Crystal	Symmetry	Case	Functional	Remark	Mean Fermi velocity [×10⁵ m/s]
Na2Ca2Ta3O10	I4/mmm	r2SCAN structure	r²SCAN	-	6.58
CaPdSi	P2₁/c, no. 14	crystal structure from r2SCAN, cell edges b, a, c in order of increasing length	HSE06	-	5.24
La₂RhIn₈	P4/mmm, no. 123	r2SCAN-relaxed structure	LAK	-	7.75
ZrPtAl	P6̄2c, no. 190	r2SCAN-relaxed structure	HSE06	-	2.40
klockmannite CuSe	P6₃/mmc, no. 194	r2SCAN-relaxed structure	r²SCAN	-	5.35
SrPd₅	P6/mmm, no. 191	r2SCAN-relaxed structure	GGA-PBEsol	-	4.33
Heusler Ni₂ZrIn	Fm3̄m, no. 225	r2SCAN-relaxed structure	r2SCAN+SOC	-	3.80
CrB-type HfAl	-	r²SCAN geometry, a < c < b setting	r2SCAN+SOC	-	5.89
Ta₂B	I4/mcm, no. 140	r2SCAN-relaxed structure	LAK	the lattice has imaginary phonons at 295 K in one or more functionals	5.49
δ-TaN	-	r2SCAN-relaxed structure	r²SCAN	the lattice has imaginary phonons at 295 K in one or more functionals	11.4
NiTe	R3̄m, no. 166	r2SCAN-relaxed structure	GGA-PBEsol	without dispersion, so weakly bound layers or chains may lie too far apart	5.14
Na₂Li₅Sn₄	R3̄m, no. 166	r2SCAN-relaxed structure	LAK	-	6.57
Os₄Al₁₃	C2/m, no. 12	relaxed using the r2SCAN functional, b the shortest axis and a the longest	GGA-PBEsol	-	4.68
Cu2ScAl	Fm-3m	r2SCAN structure	r²SCAN	-	6.71
YNiGe	Pnma, no. 62	crystal structure from r2SCAN, cell edges b, a, c in order of increasing length	r²SCAN	-	4.21
orthorhombic RhSi	-	crystal structure from r2SCAN, cell edges b, a, c in order of increasing length	GGA-PBEsol	-	3.45
SrCu₂Sb₂	P4/nmm, no. 129	r2SCAN-relaxed structure	GGA-PBEsol	-	8.27
HfGa2-type TiAl₂	-	r2SCAN-relaxed structure	GGA-PBEsol	-	4.51
MgAl₂Si₂	P3̄m1, no. 164	r2SCAN-relaxed structure	r²SCAN	-	4.69
L10 PtZn	-	r2SCAN-relaxed structure	LAK	-	12.9
YNi₂Si₂	I4/mmm, no. 139	r2SCAN-relaxed structure	r2SCAN+SOC	-	5.41
CaNiGe	P4/nmm, no. 129	r2SCAN-relaxed structure	LAK	-	4.40
LuPd₂Si	Pnma, no. 62	r2SCAN-relaxed structure, c < b < a	LAK	-	4.21
LaIrGe	I4₁md, no. 109	r2SCAN-relaxed structure	r2SCAN+SOC	-	3.61
CaGaSn	P6₃/mmc, no. 194	r2SCAN-relaxed structure	HSE06	-	6.34
Y₃Pd₂Si₃	Cmcm, no. 63	crystal structure from r²SCAN, cell edges a, b, c in order of increasing length	HSE06	-	5.30
Pt5AgP	P4/mmm	r2SCAN structure	GGA-PBEsol	the lattice has imaginary phonons at 295 K in one or more functionals	5.18
Sr4In2N	I41/amd	r2SCAN structure	r²SCAN	-	3.61
Re₃B	Cmcm, no. 63	r²SCAN geometry, a < c < b setting	LAK	-	5.26
Ni₁₃Ga₉	C2/m, no. 12	relaxed using the r2SCAN functional, b the shortest axis and a the longest	HSE06	-	4.56
Y5Ru2	C2/c	r2SCAN structure, axes b < c < a	LAK	-	2.23
Ti3AlN	Pm-3m	r2SCAN structure	r²SCAN	the lattice has imaginary phonons at 295 K in one or more functionals	2.01